First-principles data

With r²SCAN+rVV10, we obtain for a free-standing (100) film of 6 cation layers cut from antipolar orthorhombic (Pbca) ZrO2 (indexed on a 10.1 × 5.3 × 5.1 Å cell, with 2 × (O added as a peroxide) on each face per 27 Å² cell) (remark: not checked against measurements; rough) a triplet–singlet energy difference (positive when the singlet is lower) of 3.1 eV.
Calculations on a free-standing (110) film of 6 cation layers cut from tetragonal (P42/nmc) HfO2 (indexed on a 3.6 × 3.6 × 5.2 Å cell, with 1 × (O added as a peroxide) on each face per 26 Å² cell) with r²SCAN+rVV10 (remark: not checked against measurements; only metastable; rough) yield a triplet–singlet energy difference (positive when the singlet is lower) of 3.9 eV.